DFT results

Au2 Rh1 Zn3 (P4/mmm), (110) surface plane, 4.3 Å slab; DFT-PBEsol; work function: 4.77 eV
H2 K1 Na1 (P4/mmm); CHGNet 0.3.0 (machine-learned potential); elastic Debye temperature: 277.9 K
As1 Ga1 In1 Sb1 (Cm), (010) surface plane, 4.3 Å slab; DFT (LDA); electron affinity: 3.90 eV
C1 Ge11 (C2), Ga<sub>Ge</sub> (site 6 of 6), 1/22 substitution; N12 (remark: doubtful: it includes the strain energy of another functional's geometry); substitution energy: -0.04 eV